Computed values

When the (10-10) surface of Y3NiIn3Sn2 in P-62m (13.0 Å film) is calculated with r²SCAN, the average nearest-neighbour interatomic distance is 2.851 Å, the film thickness measured between the outermost atomic centers is 11.18 Å and the minimum nearest-neighbour distance is 2.701 Å. When a neutral V_Si center (site 5 of 5) in Ge6Si5C3 in Cm (supercell of 28 atoms) is calculated with GFN1-xTB (tight binding), the N(E) within ~0.4 eV of E_F is 0.240 states/eV per atom. When a neutral Rh_Au center (next to 5 Au and 5 Hf) in Au3RhHf2 in P4mm (supercell of 24 atoms) is calculated with r²SCAN, the average outward breathing displacement of the defect's nearest neighbours is -0.043 Å and the greatest distance moved by any host atom is 0.081 Å. We ran TM on an O_N center (site 2 of 5) in Sc7YN8 in P4/mmm (dopant: O, 12.5%) and found that its calculated highest occupied to lowest unoccupied eigenvalue gap is 0.000 eV. We ran DD-RSH-CAM on a neutral P_Ga center (4-fold site) in Al4Ga2N3P3 in Cm (supercell of 24 atoms) and found that its calculated maximum gap around the Fermi energy is 1.014 eV and its calculated highest occupied to lowest unoccupied eigenvalue gap is 1.014 eV. When a film, in (010) orientation, of Al2GaN3 (t_film ≈ 14 Å, surface ∥ parent {110}_cubic, outermost Al → Sc) is calculated with PBEsol, the ionization potential (IP) is 4.3 eV. When InCuSc(10-10) surface in P-62m (6.3 Å thick film) is calculated with r2SCAN+SOC, the N(E) within ~0.2 eV of E_F is 0.827 states/eV per atom. We ran rVV10 on a freestanding sheet of tantalum(IV) selenide in R-3m (2L) and found that its cleavage energy is 0.5 J m⁻². We ran r2SCAN50 on a Cd_Zn center in wurtzstannite copper zinc tin sulphide (1/4 substitution) (remark: doubtful) and found that its calculated maximum gap around the Fermi energy is 3.932 eV. When SnLaSbO6(11-20) surface in P312 (10.7 Å thick film) is calculated with PBEsol, the electron affinity χ is 4.6 eV. When a Hf_Zr center in Zr3YN4 in Pm-3m (1/12 substitution) is calculated with r2SCAN+SOC, the substitution energy E_sub is 0.1 eV. We ran HSE06 on Br substituting for S (2-fold site) in RbFeS2 in C2/m (1 in 20) and found that its cell spin magnetic moment is 1 μ_B and its largest single-site spin moment (m_max) is 3.497 μ_B. We ran PET-OMat-S (machine-learned potential) on a neutral Ni-on-Zr antisite in HfZrNi4 in F-43m (24-atom cell, from the pure elements) and found that its ΔE_f is -0.3 eV. We ran AM05 on Ag3Cs3P2 in R-3m and found that its calculated band gap is 1.5 eV. When Al6TiTa23C18 in P31m is calculated with r²SCAN, the a is 5.400 Å and the c is 24.18 Å. When the (100) surface of La5PAs4 in Immm (8.6 Å film) is calculated with LDA, the N(E) within ~0.2 eV of E_F is 0.159 states/eV per atom. We ran HSE06 on GaCdSbTe(11-20) surface in R3m (8.8 Å thick film) and found that its calculated direct band gap is 1.839 eV. We ran PBEsol on Zr7TaHg8 in C2/m (far pair) (remark: doubtful: the cell, or its vacuum, may be too small for this result) and found that its pair association energy (negative favors association) is -0.035 eV. We ran HSE06 on a neutral Bi_i center in Bi2Rh2Y in Pmmn (supercell of 30 atoms) and found that its N(E) within ~0.4 eV of E_F is 0.406 states/eV per atom. We ran HSE06 on Ga4NiCa in Pmma and found that its calculated band gap is 0.0 eV. When Pb2TeS in Pmmm is calculated with HSE06, the mass per unit volume is 7.787 g/cm^3, the average nearest-neighbour interatomic distance is 3.052 Å, the a is 4.385 Å, the lattice constant b is 6.317 Å, the c is 13.26 Å and the mean separation ⟨d⟩ between sulfur and its 6 closest neighbors is 3.054 Å. When a neutral H_i center in Pt5S5Se3Te2 in P3m1 (45-atom simulation cell, with respect to the elemental phases) is calculated with rVV10, the ΔE_f is 0.6 eV. When ZrCr2S4 in C2/m is calculated with HSE06, the magnetic moment is 0.9 μ_B/atom. When a vanadium-for-titanium substitution in half-Heusler PtTiGe (1/8 substitution) is calculated with PBEsol, the substitution energy E_sub is 1.8 eV.